First-principles data

According to DFT-r2SCAN, MgSe (R3m) (+1% uniaxial strain along [1-100]) has a mean atomic volume of 26.4 Å³ per atom.